## Ca₂NiRuO₆ (space group C2/m, No. 12)
HSE06 results
theoretical direct band gap: 0.34 eV

## Cs₃K₂NpO₆ (space group C2/m, No. 12)
HSE06 results
theoretical direct band gap: 3.30 eV
theoretical Eg (with SOC): 2.89 eV
theoretical minimum direct band gap with spin-orbit coupling: 2.92 eV

## AcAlOsO₆ (space group P312, No. 149)
HSE06 results
theoretical direct band gap: 1.56 eV

## RbK₂ScV₂O₈ (space group P3̄m1, No. 164)
r²SCAN results
theoretical direct band gap: 3.65 eV